Relaxed structures from a DFT study of the reaction O-H* + O-Mg(OH)* → (O)2Mg* + H2O (condensation; following O-H* + MgCp2 → O-Mg(C5H5)* + CpH and then O-Mg(C5H5)* + H2O → O-Mg(OH)* + CpH; the grafted Mg is bonded to one O and two OH of the surface) on hydroxylated MgO(111), with 13.1 bridging OH per nm²

They can include metastable forms, forms that only their symmetry keeps from distorting, and reference structures, such as a clean host or a free molecule. Many lattices were held, and may come from another functional. Learned potentials proposed many of the starting structures, and made any amorphous part.

A slab (22 H, 37 Mg and 48 O atoms), relaxed in r2SCAN+rVV10 with the first 36 atoms held:
107
Lattice="10.2758 0 0 -5.1379 8.8991 0 0 0 25" pbc="T T F"
H 0.854 1.482 6
H 5.992 1.482 6
H 3.423 2.966 6
H 8.561 2.966 6
H 0.854 4.449 6
H 5.992 4.449 6
H -1.714 5.932 6
H 3.423 5.932 6
H 0.854 7.415 6
H 5.992 7.415 6
H -1.714 8.898 6
H 3.424 8.898 6
O 0.855 1.48 6.954
O 5.993 1.48 6.954
O 3.424 2.963 6.954
O 8.562 2.963 6.954
O 0.855 4.446 6.954
O 5.993 4.446 6.954
O -1.714 5.929 6.954
O 3.424 5.929 6.954
O 0.855 7.412 6.954
O 5.993 7.412 6.954
O -1.714 8.896 6.954
O 3.424 8.896 6.954
Mg 2.567 1.48 8.016
Mg 7.705 1.48 8.016
Mg -0.002 2.963 8.016
Mg 5.136 2.963 8.016
Mg 2.567 4.446 8.016
Mg 7.705 4.446 8.016
Mg -0.002 5.93 8.016
Mg 5.136 5.93 8.016
Mg -2.57 7.413 8.016
Mg 2.567 7.413 8.016
Mg -0.002 8.896 8.016
Mg 5.136 8.896 8.016
O 6.849 0 9.232
O 4.28 1.479 9.228
O 9.419 1.482 9.238
O 1.707 2.961 9.232
O 6.851 2.963 9.232
O -0.856 4.445 9.237
O 4.277 4.446 9.23
O 1.708 5.931 9.23
O 6.849 5.93 9.231
O -0.857 7.411 9.235
O 4.279 7.413 9.23
O -3.428 8.893 9.231
Mg 0.851 1.468 10.44
Mg 3.43 2.957 10.433
Mg 8.56 2.957 10.442
Mg 0.857 4.443 10.434
Mg 5.994 4.447 10.436
Mg -1.72 5.937 10.436
Mg 3.427 5.934 10.436
Mg 0.854 7.425 10.437
Mg 3.427 0 10.45
Mg 5.987 1.478 10.45
Mg 5.982 7.413 10.452
Mg 3.428 8.89 10.456
O 2.568 1.469 11.629
O 5.143 2.968 11.635
O -2.565 4.449 11.643
O 2.54 4.443 11.64
O 5.135 5.924 11.645
O 2.564 7.42 11.634
O 5.136 0 11.658
O 7.709 1.483 11.662
O 0.003 2.969 11.686
O 0.009 5.922 11.663
O -2.57 7.409 11.653
O 5.133 8.892 11.658
Mg 1.765 2.903 12.814
Mg 4.298 4.441 12.845
Mg -0.868 4.477 12.82
Mg 1.734 5.981 12.808
Mg 6.835 0.005 12.879
Mg 9.415 1.449 12.891
Mg 4.258 1.545 12.932
Mg 6.865 2.966 12.853
Mg -3.426 5.937 12.871
Mg 4.232 7.334 12.95
Mg -0.865 7.439 12.882
Mg -3.441 8.881 12.862
O 3.407 0.01 13.925
O 0.851 1.49 13.928
O 6.019 1.502 13.936
O 6.033 4.442 13.914
O -1.697 5.928 13.909
O 0.843 7.399 13.911
O 5.985 7.408 13.934
O 3.407 8.886 13.934
O -1.639 2.994 13.952
O 3.404 2.994 14.004
O 3.347 5.868 14.003
O 0.857 4.355 14.22
H 0.245 3.685 14.564
H 3.415 0.085 14.877
H 1.045 1.354 14.853
H 5.844 1.571 14.873
H 8.322 2.945 14.854
Mg 2.67 4.418 14.931
H 5.863 4.447 14.853
H -1.657 5.912 14.863
H 0.982 7.349 14.854
H 5.934 7.316 14.883
H 3.385 8.786 14.884

A slab (24 H, 37 Mg and 49 O atoms), relaxed in r2SCAN+rVV10 with the first 36 atoms held:
110
Lattice="10.2758 0 0 -5.1379 8.8991 0 0 0 25" pbc="T T F"
H 0.854 1.482 6
H 5.992 1.482 6
H 3.423 2.966 6
H 8.561 2.966 6
H 0.854 4.449 6
H 5.992 4.449 6
H -1.714 5.932 6
H 3.423 5.932 6
H 0.854 7.415 6
H 5.992 7.415 6
H -1.714 8.898 6
H 3.424 8.898 6
O 0.855 1.48 6.954
O 5.993 1.48 6.954
O 3.424 2.963 6.954
O 8.562 2.963 6.954
O 0.855 4.446 6.954
O 5.993 4.446 6.954
O -1.714 5.929 6.954
O 3.424 5.929 6.954
O 0.855 7.412 6.954
O 5.993 7.412 6.954
O -1.714 8.896 6.954
O 3.424 8.896 6.954
Mg 2.567 1.48 8.016
Mg 7.705 1.48 8.016
Mg -0.002 2.963 8.016
Mg 5.136 2.963 8.016
Mg 2.567 4.446 8.016
Mg 7.705 4.446 8.016
Mg -0.002 5.93 8.016
Mg 5.136 5.93 8.016
Mg -2.57 7.413 8.016
Mg 2.567 7.413 8.016
Mg -0.002 8.896 8.016
Mg 5.136 8.896 8.016
O 4.279 1.481 9.235
O 9.416 1.478 9.234
O 1.71 2.959 9.233
O 6.847 2.963 9.236
O -0.858 4.447 9.233
O 4.278 4.446 9.234
O -3.425 5.931 9.233
O 1.712 5.928 9.233
O -0.858 7.413 9.234
O 4.28 7.413 9.232
O -3.427 8.895 9.237
O 1.711 8.898 9.232
Mg 0.846 1.467 10.44
Mg 5.999 1.479 10.44
Mg 3.423 2.963 10.433
Mg 8.56 2.958 10.443
Mg 0.853 4.448 10.432
Mg 5.998 4.451 10.441
Mg -1.717 5.934 10.441
Mg 3.428 5.936 10.442
Mg 0.856 7.418 10.439
Mg -1.719 8.892 10.445
Mg 5.985 7.415 10.46
Mg 3.43 8.889 10.459
O 5.136 0.002 11.648
O -0.007 2.964 11.644
O 5.144 5.927 11.637
O 2.563 7.417 11.639
O 2.572 1.477 11.662
O 7.705 1.482 11.659
O 5.128 2.969 11.659
O -2.566 4.447 11.65
O 2.553 4.421 11.656
O 0.005 5.93 11.651
O -2.568 7.415 11.663
O 5.137 8.896 11.666
Mg 4.3 1.493 12.828
Mg 1.682 2.938 12.806
Mg -0.849 4.461 12.836
Mg 4.302 4.484 12.841
Mg 1.734 5.971 12.848
Mg 6.851 0.003 12.877
Mg 9.418 1.459 12.89
Mg 6.871 2.968 12.884
Mg -3.421 5.93 12.879
Mg -0.861 7.432 12.873
Mg -3.448 8.885 12.901
Mg 4.237 7.333 12.958
O 3.422 0.064 13.945
O 0.866 1.501 13.936
O 5.98 1.5 13.919
O -1.67 2.986 13.933
O 6.003 4.436 13.919
O -1.69 5.935 13.925
O 0.839 7.427 13.922
O 5.998 7.399 13.944
O 3.414 8.891 13.94
O 0.894 4.431 14.002
O 3.386 5.841 13.979
O 3.353 2.986 14.081
H 3.242 2.241 14.685
H 0.436 4.223 14.827
H 5.977 1.467 14.874
H 0.835 1.591 14.889
H 8.529 2.943 14.885
H 5.889 4.5 14.866
H -1.709 5.887 14.88
H 5.893 7.337 14.891
H 0.951 7.35 14.868
H -1.659 8.742 14.874
H 3.398 8.779 14.889
Mg 2.616 4.564 15.125
O 1.734 4.003 16.654
H 1.784 4.058 17.604

A slab (24 H, 37 Mg and 49 O atoms), relaxed in r2SCAN+rVV10 with the first 36 atoms held:
110
Lattice="10.2758 0 0 -5.1379 8.8991 0 0 0 25" pbc="T T F"
H 0.854 1.482 6
H 5.992 1.482 6
H 3.423 2.966 6
H 8.561 2.966 6
H 0.854 4.449 6
H 5.992 4.449 6
H -1.714 5.932 6
H 3.423 5.932 6
H 0.854 7.415 6
H 5.992 7.415 6
H -1.714 8.898 6
H 3.424 8.898 6
O 0.855 1.48 6.954
O 5.993 1.48 6.954
O 3.424 2.963 6.954
O 8.562 2.963 6.954
O 0.855 4.446 6.954
O 5.993 4.446 6.954
O -1.714 5.929 6.954
O 3.424 5.929 6.954
O 0.855 7.412 6.954
O 5.993 7.412 6.954
O -1.714 8.896 6.954
O 3.424 8.896 6.954
Mg 2.567 1.48 8.016
Mg 7.705 1.48 8.016
Mg -0.002 2.963 8.016
Mg 5.136 2.963 8.016
Mg 2.567 4.446 8.016
Mg 7.705 4.446 8.016
Mg -0.002 5.93 8.016
Mg 5.136 5.93 8.016
Mg -2.57 7.413 8.016
Mg 2.567 7.413 8.016
Mg -0.002 8.896 8.016
Mg 5.136 8.896 8.016
O 4.279 1.48 9.235
O 9.415 1.479 9.233
O 1.712 2.964 9.234
O 6.849 2.962 9.235
O -0.859 4.445 9.233
O 4.282 4.445 9.233
O 1.712 5.928 9.233
O 6.85 5.93 9.234
O -0.86 7.414 9.232
O 4.279 7.412 9.232
O -3.426 8.897 9.235
O 1.71 8.895 9.234
Mg 8.558 0 10.442
Mg 0.848 1.477 10.442
Mg 5.997 1.482 10.444
Mg 3.421 2.963 10.435
Mg 0.846 4.445 10.443
Mg 6.006 4.446 10.439
Mg 3.422 5.93 10.433
Mg -4.279 7.41 10.443
Mg 0.849 7.414 10.441
Mg -1.718 8.89 10.441
Mg -1.713 2.97 10.46
Mg -1.713 5.92 10.459
O 5.132 0.002 11.649
O -0.005 2.954 11.639
O -0.005 5.936 11.638
O 5.136 5.933 11.648
O 5.132 8.89 11.649
O 2.564 1.488 11.659
O 7.701 1.477 11.662
O 5.135 2.958 11.655
O 2.595 4.446 11.661
O 7.703 4.445 11.664
O -2.574 7.414 11.658
O 2.562 7.405 11.655
Mg 4.26 1.474 12.829
Mg 4.317 4.449 12.809
Mg 1.661 5.929 12.849
Mg 4.261 7.411 12.833
Mg 6.832 0.011 12.88
Mg 9.41 1.473 12.879
Mg 1.663 2.962 12.851
Mg 6.866 2.976 12.897
Mg -3.41 5.918 12.891
Mg -0.866 7.416 12.876
Mg -3.443 8.881 12.88
Mg -0.771 4.444 12.957
O 3.41 0.018 13.922
O 0.852 1.461 13.919
O 5.94 1.513 13.941
O 8.568 2.952 13.943
O 5.969 4.449 13.936
O -1.708 5.938 13.94
O 0.849 7.432 13.92
O 5.948 7.385 13.933
O 3.408 8.871 13.927
O 0.945 4.444 13.981
O 3.418 5.875 14.028
O 3.424 3.029 14.058
H 4.017 2.714 14.749
H 3.907 6.184 14.8
H 6.076 1.431 14.885
H 0.842 1.558 14.869
H -1.6 3.016 14.89
H 5.886 4.477 14.889
H -1.61 5.88 14.888
H 0.845 7.304 14.866
H -4.22 7.435 14.882
H -1.693 8.895 14.877
H 3.436 8.866 14.883
Mg 2.432 4.453 15.133
O 3.375 4.654 16.711
H 3.26 4.616 17.656

A slab (22 H, 37 Mg and 48 O atoms), relaxed in r2SCAN+rVV10 with the first 36 atoms held:
107
Lattice="10.2758 0 0 -5.1379 8.8991 0 0 0 25" pbc="T T F"
H 0.854 1.482 6
H 5.992 1.482 6
H 3.423 2.966 6
H 8.561 2.966 6
H 0.854 4.449 6
H 5.992 4.449 6
H -1.714 5.932 6
H 3.423 5.932 6
H 0.854 7.415 6
H 5.992 7.415 6
H -1.714 8.898 6
H 3.424 8.898 6
O 0.855 1.48 6.954
O 5.993 1.48 6.954
O 3.424 2.963 6.954
O 8.562 2.963 6.954
O 0.855 4.446 6.954
O 5.993 4.446 6.954
O -1.714 5.929 6.954
O 3.424 5.929 6.954
O 0.855 7.412 6.954
O 5.993 7.412 6.954
O -1.714 8.896 6.954
O 3.424 8.896 6.954
Mg 2.567 1.48 8.016
Mg 7.705 1.48 8.016
Mg -0.002 2.963 8.016
Mg 5.136 2.963 8.016
Mg 2.567 4.446 8.016
Mg 7.705 4.446 8.016
Mg -0.002 5.93 8.016
Mg 5.136 5.93 8.016
Mg -2.57 7.413 8.016
Mg 2.567 7.413 8.016
Mg -0.002 8.896 8.016
Mg 5.136 8.896 8.016
O 4.279 1.482 9.238
O 9.414 1.478 9.234
O 1.71 2.96 9.231
O 6.846 2.963 9.239
O -0.859 4.446 9.231
O 4.283 4.444 9.233
O -3.424 5.93 9.232
O 1.712 5.927 9.231
O -0.859 7.413 9.232
O 4.28 7.414 9.229
O -3.426 8.898 9.236
O 1.709 8.898 9.233
Mg 0.844 1.473 10.438
Mg 5.998 1.482 10.443
Mg 3.424 2.967 10.435
Mg 0.849 4.447 10.438
Mg 6.004 4.449 10.441
Mg 3.424 5.938 10.434
Mg 0.852 7.413 10.437
Mg -1.719 8.887 10.436
Mg -1.713 2.969 10.457
Mg -1.711 5.92 10.453
Mg 5.986 7.414 10.451
Mg 3.427 8.892 10.452
O 5.13 0 11.645
O -0.007 2.956 11.635
O 2.582 4.424 11.642
O 0.002 5.931 11.646
O 5.144 5.936 11.631
O 2.558 7.416 11.637
O 2.567 1.492 11.663
O 7.699 1.481 11.665
O 5.128 2.963 11.686
O -2.566 4.445 11.66
O -2.569 7.415 11.655
O 5.132 8.893 11.659
Mg 4.257 1.454 12.817
Mg 1.654 2.956 12.811
Mg 4.304 4.522 12.817
Mg 1.704 5.948 12.847
Mg 6.835 0.009 12.855
Mg 9.416 1.463 12.88
Mg 6.876 2.976 12.896
Mg -0.77 4.445 12.946
Mg -3.409 5.925 12.865
Mg -0.868 7.409 12.873
Mg 4.232 7.361 12.934
Mg -3.448 8.877 12.882
O 3.414 0.012 13.909
O 8.526 0.009 13.939
O 0.869 1.475 13.912
O -1.698 2.954 13.937
O 5.984 4.44 13.929
O -1.708 5.925 13.936
O 5.987 7.393 13.926
O 0.836 7.45 13.916
O 5.924 1.532 13.956
O 0.94 4.411 14.006
O 3.402 5.896 14.004
O 3.494 3.01 14.213
H 4.373 2.796 14.566
H 3.417 0.049 14.863
H 6.14 1.286 14.855
H 0.854 1.613 14.857
H -1.562 2.984 14.881
Mg 2.535 4.549 14.93
H 6.005 4.666 14.857
H -1.6 5.918 14.884
H 0.917 7.298 14.855
H 5.929 7.366 14.879
H 3.418 8.714 14.874
